Calculations on Ca2La3Ir2 (C2/m) with DFT (r2SCAN) yield a ΔHf of -0.5 eV/atom. Calculations on Al₂Ge₂O₇ (C2/c, no. 15) with DFT (PBEsol) yield a ΔHf of -2.4 eV/atom. With DFT (PBEsol), we obtain for PtAs (platinum arsenide) (P6₃/mmc, no. 194) a ΔHf of -0.3 eV/atom. With DFT (PBEsol), we obtain for the Hf-Zr-Ni-Au compound HfZrNi₂Au (Cmmm, no. 65) a ΔHf of -0.6 eV/atom. With DFT-LDA, we obtain for the Co-Pt-Ni compound CoPtNi₂ (P4/mmm, no. 123) a ΔHf of 0.0 eV/atom. With PET-OMAD-S (machine-learned potential), we obtain for ZnSnBiSb (zinc tin bismuth antimonide) (Cc, no. 9) a ΔHf of 0.0 eV/atom. Calculations on CsRb₃OBr₂ (Immm, no. 71) with hybrid DFT (HSE06) yield a ΔHf of -1.5 eV/atom. With N12, we obtain for the Co-Pd-Ni compound Co₃PdNi₆ (P2₁/m, no. 11) (remark: doubtful: it includes the strain energy of another functional's geometry) a ΔHf of 0.0 eV/atom. Calculations on Cu₄ZnCdGe₂Se₈ (Amm2, no. 38) with AM05 yield a ΔHf of -0.3 eV/atom. With rVV10, we obtain for Ba₂SiTe₄ (P2₁/m, no. 11) (remark: doubtful: it includes the strain energy of another functional's geometry) a ΔHf of -1.0 eV/atom. Calculations on a nanosheet of CaC₁₂ (calcium carbide) (P6/mmm, no. 191) (1-layer) with rev-vdW-DF2 yield a ΔHf of 0.0 eV/atom. Calculations on Ba₂AuP (barium gold phosphide) (R-3m, no. 166) with mBEEF (remark: doubtful: it includes the strain energy of another functional's geometry) yield a ΔHf of -1.1 eV/atom.